Calculated properties

formula & space group & theory & Debye temperature from elastic wave velocities [K] \\
\hline
Ti₄CuSi₄ & C2/m & DFT (PBEsol) & 618.6 \\
BaMgPdAl & R3m & DFT (PBEsol) & 210.4 \\